Calculated properties

| Formula | Space group | Case | Theory | Remark | Result |
|---|---|---|---|---|---|
| hydroxylated m-HfO2(-111) with 2.3 terminal OH, 2.3 bridging OH and 2.3 H2O per nm² | - | surface O atom (bonded to 3 Hf, and to Zr of the adsorbate; 1.4 Å below the adsorbate-free surface's top heavy atom) beside the adsorbed product of the step O-H* + Zr(NMe2)4 → O-Zr(NMe2)3* + HNMe2, θ = 0.76 nm⁻² | PBEsol ΔSCF on r²SCAN+rVV10 geometries | its lab check passed, but had no case like this; the product may have lower forms | O 1s binding energy (referenced to the vacuum level of the adsorbate-free surface, calibrated to one measured line) 534.83 eV; oxygen 1s core-electron binding energy shift (ΔCEBE) from the same level in the substrate -0.06 eV |
| SnO2(110) (rutile), hydroxylated, with 4.7 terminal OH/nm² and 4.7 bridging OH/nm² | - | surface O atom (bonded to H and Sn, and to Ga of the adsorbate; 0.1 Å above the adsorbate-free surface's top heavy atom; one of 2 alike) beside the adsorbed product of the step O-H* + O-GaEt2* → (O)2GaEt* + C2H6 (earlier: GaEt3 binds at O-H and loses Et as C2H6), θ = 0.78 nm⁻² | r²SCAN+rVV10 | the product may have lower forms | O-H bond distance 0.97 Å; O-Sn bond distance 2.08 Å; r(O_surf–Ga_ads) 2.04 Å |
| h-boron nitride | - | Mg_B-N_B, at the measured lattice, charge -1, atom: Mg with 4 N at 1.89 to 2.24 Å, part of the defect | r²SCAN ΔSCF | such values missed their lab check, which had only other elements; the frozen core may make Mg's shifts 10 to 20% too large | Mg 2p core-level binding energy shift relative to substitutional Mg on the B site in charge state -1 0.29 eV; initial-state component of the Mg 2p XPS chemical shift, referenced to magnesium substituting for boron in the -1 charge state 0.31 eV; Mg 2p XPS shift due to final-state effects (referenced to magnesium substituting for boron in the -1 charge state) -0.02 eV |
| single zirconium adatom at an A-type step, with its square microfacet, on Pd(111) | - | - | transition-state theory on PBEsol | the same calculation in r2SCAN+rVV10 missed its lab check on barriers; the adatom is metastable, as it's lower once it enters or rearranges the surface; the prefactor is assumed, and may be tenfold off | rate constant k(25 °C) per path for descent of the step by the exchange mechanism 1.6e+08 s⁻¹; rate constant k(100 °C) per path for descent of the step by the exchange mechanism 1.2e+09 s⁻¹; rate constant k(250 °C) per path for descent of the step by the exchange mechanism 1.1e+10 s⁻¹; rate constant k(400 °C) per path for descent of the step by the exchange mechanism 3.9e+10 s⁻¹ |
| reaction Zr(CH3O)(MeCp)2(CH3)(g) + 5/2 [AlI3]2(g) + 9/2 H2(g) → ZrAl3(s) + Al(MeCp)(g) + Al(CH3)I2(g) + cyclo[C(CH2)CHCHCHCH](g) + CO(g) + 13 HI(g) | - | - | optB88-vdW//rev-vdW-DF2 | this method missed its lab check, putting depositions too far uphill | electronic energy change of the reaction, ΔE 20.44 eV; Gibbs free energy of reaction at 200 °C and 1 bar partial pressure of each gas 12.93 eV; Gibbs free energy of reaction at 300 °C and 1 bar partial pressure of each gas 11.58 eV; Gibbs free energy of reaction at 400 °C and 1 bar partial pressure of each gas 10.26 eV |
| tetragonal Nb4N3 (niobium nitride) | I4/mmm, tetragonal | bound B–vacancy pair, with the vacancy on the N site,, minimum-energy N site, B bound to 6 Nb, vacancy formation energy included, B precursor B2H6 liberating H2, N referenced to the pure element | RPBE on rescaled r²SCAN geometries | not checked against measurements; a site further from the vacancy may bind it more | solution energy E_sol excluding zero-point energy 1.13 eV; zero-point-corrected dissolution energy (zero-point term from r²SCAN) 0.83 eV |
| HfZrO4 | Pc | La on Hf's site next to Si on Hf's site, polar orthorhombic phase, Hf and Zr in alternate (001) planes, charge 0, spin 1/2, about C1 symmetry, nucleus: Si with 4 O at 1.66 to 1.69 Å, part of the defect, 3.0 Å from the atom with the most spin | HSE06 | a lower, rearranged state exists; the isotropic part lacks core polarization | eigenvalue of A(²⁹Si) closest to zero 11.5 MHz; middle principal silicon-29 HFC value by magnitude 12.4 MHz; ²⁹Si principal hyperfine coupling constant of largest magnitude 13.0 MHz |
| hexagonal NbSi2 (niobium disilicide) | P6_222, hexagonal | point defect Ge_i | r2SCAN | not checked against measurements; it pushes an atom of Si off its site | heat of solution of Ge from bulk germanium 3.65 eV |
| amorphous InGaZnO_x (In/Ga/Zn molar ratio 1/1/2) | - | O atom (bonded to 3 In and 1 Zn; 2.97 Å from the defect) at an O vacancy with one H 4.3 Å away (charge -1; as H on metal; the missing O was bonded to 2 In and 2 Zn; the metals nearest to the vacant site are In at 1.7 Å, Zn at 1.9 Å, Zn at 2.0 Å, Zn at 2.6 Å and Zn at 3.3 Å) | r2SCAN | not checked against measurements; a learned potential made the glass; it may ionize in a larger cell; metals trap two of the electrons, and in HSE06 such forms are almost never as stable as charge +1; includes a lasting rearrangement of the glass; without the cell's charged background, about 0.2 eV higher per unit of positive charge; with the core hole its sign may differ | initial-state chemical shift of the O 1s binding energy from its mean in the defect-free film 0.08 eV; initial-state O 1s core-level binding energy shift relative to the same atom in the defect-free structure -0.17 eV |
| reaction Ni(CH2CHCH2)(Cp)* → Ni(Cp)* + CH2CHCH2* on Si-terminated NiSi2(111) precovered with 7.8 Cl per nm² | - | slab cell with a surface area of 1.15 nm² | RPBE//rev-vdW-DF2 | the surface itself rearranges; the layer rearranges into a higher form than its reference, and a lower one may exist; it binds differently on the clean surface | ETS(covered) − ETS(clean), both relative to the gas phase 2.95 eV |
| OH-terminated β-Ga2O3(010) with 5.8 terminal and 5.8 bridging hydroxyls per nm² | - | surface O atom (bonded to Mo of the adsorbate; accepting an H bond from O; 1.6 Å above the adsorbate-free surface's top heavy atom) beside reacted MoF6 (split into F5MoO (with O from the slab, on Ga) and F (on Ga)), θ = 0.73 nm⁻² | HSE06 ΔSCF on r²SCAN+rVV10 geometries | its lab check passed, but had no case like this; other products may be lower | O 1s binding energy (referenced to the vacuum level of the adsorbate-free surface, calibrated to one measured line) 536.83 eV; oxygen 1s core-electron binding energy shift (ΔCEBE) from the same level in the substrate 1.07 eV |
| t-ZrO2 (101) slab in vacuum (P42/nmc, 6 cation layers) | - | indexed on a 3.6 × 3.6 × 5.2 Å cell, with 2 H2O taken up on each face, doped with 1 Ti for Zr per 45 Å² cell, dopants in the second cation layer | one-shot HSE06 on r²SCAN+rVV10 orbitals and geometries | the same calculation in r2SCAN+rVV10 missed its lab check | segregation energy relative to the slab center (negative = favorable) -0.158 eV per Ti |
| Si–N bond cleavage in the silicon nitride cluster model Si(NH2)(OH)2-N(SiH3)2 by two HF molecules in aqueous solution | - | 3 more waters included explicitly, 1 mol dm⁻³ etchant with its components already associated, proceeds associatively | r²SCAN-D4/SMD//B3LYP-D4 | this method missed its lab check | G(INT3, adduct) − G(separated reactants) at 25 °C -44.8 kJ/mol; Gibbs free energy change at 25 °C from the separated reactants to transition state 4 (in which 3 H transfers occur) -21.8 kJ/mol; Gibbs free energy of the fourth intermediate (adduct) relative to the separated reactants at 25 °C -58.3 kJ/mol; free energy of TS5 (Si-N bond breaking) at 25 °C with respect to the separated reactants -46.4 kJ/mol; Gibbs free energy of the product complex relative to the separated reactants at 25 °C -95.9 kJ/mol |
| monoclinic zirconium dioxide | - | Nb_Zr-Si_Zr, charge 0, spin 1/2, about C1 symmetry, nucleus: O with 1 Nb at 2.01 Å and 2 Zr at 2.09 to 2.13 Å, 2.01 Å from the atom with the most spin | PBEsol on HSE06 geometries | - | isotropic ¹⁷O hyperfine constant A_iso 2.92 MHz; uniaxial hyperfine constant b of the oxygen-17 nucleus (A∥ = a + 2b) -4.27 MHz; e²qQ/h for ¹⁷O 2.07 MHz; site spin magnetisation (Voronoi-cell integration) 0.039 electrons |
| W2C | P-31m | dissolved Sb, rich limits set by the pure elements or spontaneous vacancies, ignoring other compounds | RPBE on r²SCAN geometries | not checked against measurements; a lower, disordered structure isn't counted; this route is in doubt | activation energy for interstitial diffusion at equilibrium under W-rich conditions, referenced to the most stable site 4.85 eV; activation energy for interstitial diffusion at equilibrium under C-rich conditions, referenced to the most stable site 4.91 eV |
| breakdown of CHCHCCHCHCHCC already adsorbed on rhodium (100) into CHCCHCHCHCC* and CH* | - | - | harmonic transition-state theory on r²SCAN+rVV10//rev-vdW-DF2 | the same calculation in rev-vdW-DF2 missed its lab check on barriers | log₁₀ of the forward rate constant kf (s⁻¹) at 200 °C 1.7; log₁₀ of the forward rate constant kf (s⁻¹) at 300 °C 3.8; log₁₀ of the forward rate constant kf (s⁻¹) at 400 °C 5.3; log10(k_rev/s⁻¹) at 300 °C, per site at unit coverages -2.8 |